First-principles data

With r2SCAN+rVV10, we obtain for the polar Pca2₁ phase of ZrO2 with 6.25 cat.% Nd and compensating vacancies on 1.56% of O sites (film orientation (111), biaxial strain +2%, alloy model: one Zr30Nd2O63 SQS, domain state: single, tensor axes: 1 = long axis, 3 = P direction from the fluorite reference) a clamped-ion piezoelectric constant e33 of 0.58 C/m², an internal-strain part of the piezoelectric constant e33 of -2.40 C/m² and a clamped-ion elastic constant C33 of 398 GPa.
Calculations on the protonolysis reaction Nb(NH2)2F3(g) + NH3(g) → Nb(NH2)3F2(g) + HF(g) with ωB97X-D3(BJ) yield a Nb-F distance (reacting bond in the first reactant) of 1.88 Å, a Nb-F Mayer bond order (reacting bond in the first reactant) of 0.97, a Hirshfeld charge on the Nb in the first reactant of 1.02 e, a H-N distance (reacting bond in the second reactant) of 1.01 Å and a H-N Mayer bond order (reacting bond in the second reactant) of 1.00.
With r2SCAN on r2SCAN+rVV10 geometries, we obtain for an F atom (bonded to Si of the surface; F-surface Si 1.62 Å) of reacted XeF2 (split into Xe (with no bond to the surface) and 2 × F (on Si)) on pristine Si0.5Ge0.5(100) with buckled dimers in a p(2×2) arrangement (adsorbate coverage of 0.82 per nm²) (remark: one random arrangement of the alloy; other products may be lower) a Bader charge of F (ground state) of -0.86 e, a Bader charge of F (with the core hole, counting its charge) of -0.06 e and an adsorbate's gain of Bader electrons with the core hole (which overstates the charge transfer) of 0.17.
Calculations on an O vacancy with added H near the interface of SiO2 on GaN(1-100) (0.7 Å into the amorphous SiO2 from interface 1) with TASK (remark: one site in one model; one charge is only metastable; the passivant doesn't stay bonded at the defect; the same calculation in HSE06 missed its lab check) yield a transition level above valence band of GaN (+3/+1) of -0.09 eV.
With LAK on r2SCAN geometries, we obtain for an O atom (bonded to 1 Ga and 3 Zn; 3.24 Å from the defect) at an O vacancy (charge 0; the missing O was bonded to 2 Ga and 2 Zn; nearest metals Ga at 1.5 Å, Zn at 1.5 Å, Ga at 1.9 Å, Zn at 2.9 Å and Ga at 3.5 Å) in amorphous GaZnO_x (Ga/Zn = 1/2) (remark: such values missed their lab check; a learned potential made the glass) a quadrupole coupling C_Q of ¹⁷O of 2.62 MHz.
With rev-vdW-DF2, we obtain for AlClI2(ads) → AlI2(ads) + Cl(ads) on Al-terminated NiAl(100) (remark: this method missed its lab check) an activation barrier from the adsorbed reactant of 0.30 eV and an energy of the transition state relative to the gas-phase reactant of -2.75 eV.
Calculations on the gas-phase oxidative addition MoHCp(CO)2 + H2O → MoH2Cp(OH)(CO)2 with PW6B95-D3(BJ)//ωB97X-D3(BJ) (remark: the same calculation in ωB97M-V missed its lab check on activation energies) yield an activation enthalpy at 298 K (from separated reactants, singlet path) of 33.1 kJ/mol.
With PBEsol ΔSCF on r2SCAN+rVV10 geometries, we obtain for an N atom (in a molecule with no bond to the surface; bonded to 2 C and Si; accepting an H bond from O; one of 3 alike) of intact adsorbed SiH(NMe2)3 on hydroxylated α-Al2O3(0001), with 15.3 bridging OH per nm² (coverage 0.73 per nm²) (remark: not checked against measurements) a core-level N 1s binding-energy shift (relative to N bonded to 2 C and Si in gaseous SiH(NMe2)3) of -0.99 eV.
Calculations on C on P's site at the P core of the Lomer edge dislocation in GaP [F-43m] (Burgers vector 1/2⟨110⟩, line along ⟨110⟩, glide plane (001), core structure: 5/7 ring, one defect per 15.4 Å of line) with r²SCAN (remark: this method missed its lab check in Si; includes the potential of a charged line, which depends on the cell; the crystal between the cell's cores is strongly sheared) yield a binding energy to the dislocation (positive if they attract, Fermi level 0.34 eV above the valence band) of 1.30 eV and a binding energy to the dislocation (positive if they attract, Fermi level 1.14 eV above the valence band) of 1.30 eV.
With r²SCAN, we obtain for a Ga atom (bonded to 4 O; 3.70 Å from the defect) at interstitial H (charge -1; as H on metal; nearest metals Zn at 1.7 Å, In at 1.8 Å, In at 2.6 Å, In at 3.3 Å and Ga at 3.7 Å) in amorphous phase of In-Ga-Zn-O with 3:2:1 cation stoichiometry (remark: not checked against measurements; a learned potential made the glass; usually not the lowest form at this charge; without the cell's charged background, about 0.2 eV higher per unit of positive charge; with the core hole its sign may differ) an initial-state Ga 1s binding-energy shift (relative to its element's mean in the defect-free film) of -0.07 eV and an initial-state Ga 1s binding-energy shift (relative to the same atom without the defect) of 0.20 eV.
With GGA-PBEsol, we obtain for the band of the N-H stretch of NH bonded to C and two Mo (one mode per cell) at the reacting site after the step aniline → NHPh* + H* (aniline dissociates at a bond to H) on uncovered (110) face of molybdenum (slab model with a cell area of 1.1 nm²) (remark: such values missed their lab check in r2SCAN+rVV10; the product may have lower forms) a harmonic wavenumber of 3306 cm-1.
Calculations on a gallium-on-arsenic antisite adjacent to a gallium-on-arsenic antisite in zinc blende gallium monoarsenide (charge 0, spin 1, about Cs symmetry, nucleus: Ga with 4 As at 2.45 to 2.47 Å, 6.13 Å from the atom with the most spin) with r2SCAN on HSE06 geometries (remark: the ground state is unsure) yield a net spin on the atom (in its Voronoi cell) of 0.038 electrons.
With r²SCAN, we obtain for substitutional tantalum on the silicon site in zircon (ZrSiO4) (remark: the spin is unsure) a unpaired electrons (charge +1) of 0.0, a unpaired electrons (charge 0) of 1, a unpaired electrons (charge -2) of 1, a unpaired electrons (charge -3) of 0.0, a local moment on the Ta atom (charge 0, in its PAW sphere) of 0.58 μB and a local moment on the Ta atom (charge -2, in its PAW sphere) of 0.45 μB.
With ωB97X-D3(BJ), we obtain for the reactant complex of the gas-phase protolysis Ir(hfac)(CO)2 + HCOOH → Ir(HCOO)(CO)2 + Hhfac (singlet; Hhfac: hexafluoroacetylacetone (enol), hfac: hexafluoroacetylacetonate) an entropy at 298 K and 1 bar relative to the separated reactants of -166.4 J/(mol K) and a total Hirshfeld charge on the first reactant's atoms of -0.15 e.
Calculations on a free-standing (111) film of 5 cation layers cut from rhombohedral (R3) HfO2 (indexed on a 5.1 × 5.1 × 5.1 Å cell, with 2 × (O replaced by 2 F) on each face per 44 Å² cell, faces named by its polarization as cut) with r2SCAN+rVV10 (remark: not checked against measurements; the film left that phase as it relaxed, and what it became depends on the search) yield an excess energy per surface area (mean of both faces, relative to the crystal and free HF and H2O at 0 K) of -0.399 J/m², an energy relative to the bulk monoclinic (P21/c) phase and free HF and H2O at 0 K of 79.3 meV per cation and a vacuum level at the polarization's positive face minus that at its negative face of 0.00 eV.
With RPBE on rescaled r2SCAN geometries, we obtain for a single O atom inserted into amorphous Ru50Ti50 (no ZPVE, mean of per-cell values) (remark: not checked against measurements; a learned potential made the glass) a solution energy at the most stable site (per atom, from triplet O2 gas) of -3.69 eV.
With r²SCAN, we obtain for a Ga atom (bonded to 4 O; 3.35 Å from the defect) at interstitial H (charge +1; as a hydroxyl; nearest metals Zn at 2.3 Å, Ga at 2.6 Å, Ga at 2.6 Å, Zn at 2.6 Å and Zn at 2.7 Å) in amorphous GaZnO_x (Ga/Zn = 1/1) (remark: such values missed their lab check; a learned potential made the glass) a quadrupole coupling C_Q of ⁷¹Ga of 12.6 MHz and a field-gradient asymmetry η of 0.87.
Calculations on a Si atom (bonded to 2 O at 1.62 Å and 2 Si at 2.32 to 2.35 Å; bonded to the added O; 1.0 Å into the Si from the interface) at interstitial O (charge 0; 0.3 Å into the Si from the interface) in a stack of SiO2/Si(110) with PBEsol ΔSCF on HSE06 geometries (remark: atoms' shifts narrowly missed their lab check; one small model of the interface; the frozen core made Si's shifts 12% too large in test molecules) yield a core-level Si 2p binding-energy shift (relative to the same atom without the defect) of 0.50 eV, an initial-state part of the Si 2p shift (relative to the same atom without the defect) of 0.11 eV and a final-state (screening) part of the Si 2p shift (relative to the same atom without the defect) of 0.39 eV.
With DFT-LDA, we obtain for orthorhombic (oIII, Pca2_1) Hf0.5Zr0.5O2 with 1.56% of its oxygen sites left vacant without charge compensation (lattice-matched to the polar phase's (111) plane under +2% biaxial strain, own minimum-energy orientation, cation disorder from a single Hf16Zr16O63 SQS) (remark: not checked against measurements) an energy relative to the polar Pca21 film of 0.0 meV per formula unit.
With PBEsol at r2SCAN's lattice, we obtain for a fluorine interstitial adjacent to substitutional oxygen on the nitrogen site in wurtzite gallium mononitride [P63mc, No. 186] (charge 0, Cs symmetry, local vibrational mode: the 3rd highest of 5, mainly a stretch of Ga-F, in a phonon gap) (remark: its lab check passed, but had no case like this) a harmonic wavenumber (72-site cell, one k-point) of 432 cm-1.
Calculations on atomic O on the Si-terminated hexagonal MoSi2(10-11) surface (the most weakly bound atom of an adsorbed layer of 9.8 O atoms/nm² (7 per cell), with the others left on the surface, most stable site) with rev-vdW-DF2 (remark: the layer reconstructs the surface, and other reconstructions may be lower) yield a height of O above the clean surface's top atoms of 0.50 Å, a distance from O to the nearest Si of 1.66 Å, a distance from O to the nearest Mo of 2.01 Å, a distance from O to the nearest other O of the layer of 2.74 Å and a Bader charge of O of -1.30 e.
With HISS, we obtain for F on O's site next to interstitial H in alpha-quartz SiO2 [P3221] (net spin 0 μB at charge +2 and 1 μB at charge +1, in a metastable form at charge +1) (remark: one charge is never the lowest (negative U); the pair isn't bound at some charges; one vibration describes it poorly; such values missed their lab check) a Huang Rhys factor (charge +2, from the geometry of charge +1) of 86, an effective phonon energy (charge +2, along the +2/+1 configuration coordinate) of 33 meV, an effective phonon energy (charge +1, along the +2/+1 configuration coordinate) of 18 meV and an emission width at 0 K (hole capture at charge +1) of 0.55 eV.
Calculations on Cu on Mg's site in MgZnO2 [Pmc21] (an ordered alloy, with the pure elements as reservoirs) with HSE (remark: not checked against measurements) yield a formation energy with Fermi level in mid gap of 4.62 eV, a most stable charge with Fermi level in mid gap of 0.00 e, a formation energy with Fermi level at valence band top (charge +1) of 3.94 eV, a formation energy with Fermi level at valence band top (charge 0) of 4.62 eV and a formation energy with Fermi level at valence band top (charge -1) of 8.07 eV.
Calculations on a vacancy of O in rutile TiO2 [P42/mnm] (net spin 0 μB at charge +2 and 1 μB at charge +1) with HSE06 + one-dimensional multiphonon theory (remark: depends on the cell's size; from an extrapolated curve; other routes probably dominate; such values missed their lab check badly, and real capture can be far faster) yield a direct multiphonon capture cross-section at 300 K (electron capture at charge +2) of 3.3e-16 cm², a direct multiphonon capture cross-section at 150 K (electron capture at charge +2) of 3.2e-16 cm², a direct multiphonon capture cross-section at 450 K (electron capture at charge +2) of 3.6e-16 cm², a direct multiphonon capture coefficient at 300 K (electron capture at charge +2) of 4e-09 cm³/s and an activation energy of the capture cross-section near 300 K (electron capture at charge +2) of 0.01 eV.